At the derived from HSE06, and from the study of self-trapping (r2SCAN+rVV10, with the carrier's self-interaction removed), with any spin-orbit correction level, tetragonal Ba2OTe [P4/nmm, tetragonal] shows a calculated band gap, with any spin-orbit shift, less the depth of the self-trapped hole's level of 1.62 eV. At the derived from HSE06, and from the study of self-trapping (r2SCAN+rVV10, with the carrier's self-interaction removed), with any spin-orbit correction level, calcite-type indium borate [R-3c, rhombohedral] shows a calculated band gap, with any spin-orbit shift, less the depth of the self-trapped hole's level of 3.38 eV. According to derived from HSE06, and from the study of self-trapping (r2SCAN+rVV10, with the carrier's self-interaction removed), with any spin-orbit correction, orthorhombic MgCs2Te2 [Ibam, orthorhombic] has a calculated band gap, with any spin-orbit shift, less the depth of the self-trapped hole's level of 2.76 eV. At the derived from HSE06, and from the study of self-trapping (r2SCAN, with the carrier's self-interaction removed), with any spin-orbit correction level, monoclinic ordered Hf0.5Zr0.5O2 [P21, monoclinic] shows a calculated band gap, with any spin-orbit shift, less the depth of the self-trapped hole's level of 4.07 eV. At the derived from HSE06, and from the study of self-trapping (r2SCAN+rVV10, with the carrier's self-interaction removed), with any spin-orbit correction level, trigonal ordered RbSe0.5S0.5 [P31m, trigonal] shows a calculated band gap, with any spin-orbit shift, less the depth of the self-trapped hole's level of 1.36 eV. At the derived from HSE06, and from the study of self-trapping (r2SCAN, with the carrier's self-interaction removed), with any spin-orbit correction level, monoclinic Al2Ge2O7 [C2/c, monoclinic] shows a calculated band gap, with any spin-orbit shift, less the depth of the self-trapped hole's level of 2.62 eV. At the derived from HSE06, and from the study of self-trapping (r2SCAN, with the carrier's self-interaction removed), with any spin-orbit correction level, monoclinic Ag2GeTeS2 [Cc, monoclinic] shows a calculated band gap, with any spin-orbit shift, less the depth of the self-trapped hole's level of 1.01 eV. According to derived from HSE06, and from the study of self-trapping (r2SCAN, with the carrier's self-interaction removed), with any spin-orbit correction, ferroelectric strontium bismuth tantalate has a calculated band gap, with any spin-orbit shift, less the depth of the self-trapped hole's level of 1.97 eV. According to derived from HSE06, and from the study of self-trapping (r2SCAN, with the carrier's self-interaction removed), with any spin-orbit correction, zinc-blende beryllium oxide has a calculated band gap, with any spin-orbit shift, less the depth of the self-trapped hole's level of 6.25 eV. At the derived from HSE06, and from the study of self-trapping (r2SCAN, with the carrier's self-interaction removed), with any spin-orbit correction level, orthorhombic calcium titanate [Pnma, orthorhombic] shows a calculated band gap, with any spin-orbit shift, less the depth of the self-trapped hole's level of 2.48 eV. At the derived from HSE06, and from the study of self-trapping (r2SCAN+rVV10, with the carrier's self-interaction removed), with any spin-orbit correction level, orthorhombic SnAl2O5 [Cmcm, orthorhombic] shows a calculated band gap, with any spin-orbit shift, less the depth of the self-trapped hole's level of 2.46 eV. At the derived from HSE06, and from the study of self-trapping (r2SCAN, with the carrier's self-interaction removed), with any spin-orbit correction level, LiTmSiO4 [Pnma] (remark: 4f levels left out) shows a calculated band gap, with any spin-orbit shift, less the depth of the self-trapped hole's level of 4.22 eV. At the derived from HSE06, and from the study of self-trapping (r2SCAN, with the carrier's self-interaction removed), with any spin-orbit correction level, CaCO3 [P-1] shows a calculated band gap, with any spin-orbit shift, less the depth of the self-trapped hole's level of 4.42 eV. At the derived from HSE06, and from the study of self-trapping (r2SCAN+rVV10, with the carrier's self-interaction removed), with any spin-orbit correction level, Ca2SnO4 [Pbam] shows a calculated band gap, with any spin-orbit shift, less the depth of the self-trapped hole's level of 3.00 eV. According to derived from HSE06, and from the study of self-trapping (r2SCAN+rVV10, with the carrier's self-interaction removed), with any spin-orbit correction, orthorhombic Mg3PON3 [Pmn21, orthorhombic] has a calculated band gap, with any spin-orbit shift, less the depth of the self-trapped hole's level of 3.55 eV. According to derived from HSE06, and from the study of self-trapping (r2SCAN+rVV10, with the carrier's self-interaction removed), with any spin-orbit correction, rhombohedral CuSr2O2Br [R-3m, rhombohedral] has a calculated band gap, with any spin-orbit shift, less the depth of the self-trapped hole's level of 3.10 eV. At the derived from HSE06, and from the study of self-trapping (r2SCAN+rVV10, with the carrier's self-interaction removed), with any spin-orbit correction level, Sr2SiS4 [P21/m] shows a calculated band gap, with any spin-orbit shift, less the depth of the self-trapped hole's level of 2.12 eV. According to derived from HSE06, and from the study of self-trapping (r2SCAN, with the carrier's self-interaction removed), with any spin-orbit correction, orthorhombic yttrium selenate [Pbcn, orthorhombic] has a calculated band gap, with any spin-orbit shift, less the depth of the self-trapped hole's level of 3.57 eV. At the derived from HSE06, and from the study of self-trapping (r2SCAN, with the carrier's self-interaction removed), with any spin-orbit correction level, beta-Zn2V2O7 [C2/m] shows a calculated band gap, with any spin-orbit shift, less the depth of the self-trapped hole's level of 1.85 eV. According to derived from HSE06, and from the study of self-trapping (r2SCAN+rVV10, with the carrier's self-interaction removed), with any spin-orbit correction, SbSeS5 [P1] has a calculated band gap, with any spin-orbit shift, less the depth of the self-trapped hole's level of 1.98 eV. At the derived from HSE06, and from the study of self-trapping (r2SCAN, with the carrier's self-interaction removed), with any spin-orbit correction level, β-lithium orthovanadate shows a calculated band gap, with any spin-orbit shift, less the depth of the self-trapped hole's level of 3.95 eV. At the derived from HSE06, and from the study of self-trapping (r2SCAN, with the carrier's self-interaction removed), with any spin-orbit correction level, Na3OBr [Pm-3m] shows a calculated band gap, with any spin-orbit shift, less the depth of the self-trapped hole's level of 1.84 eV. At the derived from HSE06, and from the study of self-trapping (r2SCAN, with the carrier's self-interaction removed), with any spin-orbit correction level, orthorhombic WMg2O5 [Cmcm, orthorhombic] shows a calculated band gap, with any spin-orbit shift, less the depth of the self-trapped hole's level of 1.43 eV. At the derived from HSE06, and from the study of self-trapping (r2SCAN, with the carrier's self-interaction removed), with any spin-orbit correction level, monoclinic WCaSr2O6 shows a calculated band gap, with any spin-orbit shift, less the depth of the self-trapped hole's level of 2.45 eV. At the derived from HSE06, and from the study of self-trapping (r2SCAN, with the carrier's self-interaction removed), with any spin-orbit correction level, orthorhombic SnBa3O4 [Pmn21, orthorhombic] shows a calculated band gap, with any spin-orbit shift, less the depth of the self-trapped hole's level of 1.18 eV. According to derived from HSE06, and from the study of self-trapping (r2SCAN, with the carrier's self-interaction removed), with any spin-orbit correction, hexagonal barium gallate [P63, hexagonal] has a calculated band gap, with any spin-orbit shift, less the depth of the self-trapped hole's level of 2.74 eV. According to derived from HSE06, and from the study of self-trapping (r2SCAN+rVV10, with the carrier's self-interaction removed), with any spin-orbit correction, LiSnCl3 [R3c] has a calculated band gap, with any spin-orbit shift, less the depth of the self-trapped hole's level of 2.35 eV. According to derived from HSE06, and from the study of self-trapping (r2SCAN+rVV10, with the carrier's self-interaction removed), with any spin-orbit correction, C6O3N6 [P21] has a calculated band gap, with any spin-orbit shift, less the depth of the self-trapped hole's level of 3.36 eV. According to derived from HSE06, and from the study of self-trapping (r2SCAN, with the carrier's self-interaction removed), with any spin-orbit correction, orthorhombic AlGaZnO4 [Imma, orthorhombic] has a calculated band gap, with any spin-orbit shift, less the depth of the self-trapped hole's level of 3.82 eV. At the derived from HSE06, and from the study of self-trapping (r2SCAN, with the carrier's self-interaction removed), with any spin-orbit correction level, tetragonal Al2CuLiO4 [I-4, tetragonal] shows a calculated band gap, with any spin-orbit shift, less the depth of the self-trapped hole's level of 1.31 eV. At the derived from HSE06, and from the study of self-trapping (r2SCAN+rVV10, with the carrier's self-interaction removed), with any spin-orbit correction level, orthorhombic ZnSr2S3 [Pnma, orthorhombic] shows a calculated band gap, with any spin-orbit shift, less the depth of the self-trapped hole's level of 2.84 eV. According to derived from HSE06, and from the study of self-trapping (r2SCAN+rVV10, with the carrier's self-interaction removed), with any spin-orbit correction, orthorhombic La3N2Cl3 [Cmcm, orthorhombic] has a calculated band gap, with any spin-orbit shift, less the depth of the self-trapped hole's level of 2.30 eV.